BaW2O6 in C2/m, No. 12 | r²SCAN+U | resultant moment per magnetic site with spin orientations relaxed: 1.00 μB
Mg2CoSe3 in Imm2 | r²SCAN+rVV10 | magnetization M: 0.0 μ_B/atom